Within r2SCAN, ScFeAl (Amm2) is found to have a net magnetization of 0.56 μB/atom.
palmierite-type Ba3Nb2O8 (R-3m) was studied in r2SCANh, where its E_form equals -3.17 eV/atom.
Within HSE06, La3Sc2Ga3O12 (Ia-3d) is found to have a volume of 13.3 Å³/atom.
HgSbAs (R3m) was studied in G₀W₀@r2SCAN, where its τe at 2 eV (G₀W₀) equals 8.3 fs, its electron inelastic mean free path λ at 2 eV in the G0W0 approximation equals 6.1 nm, its electron inelastic mean free path λ at 5 eV in the G0W0 approximation equals 1.8 nm, its hot-hole lifetime at 2 eV (G0W0) equals 12.4 fs and its hole IMFP at 2 eV (G0W0) equals 7.8 nm.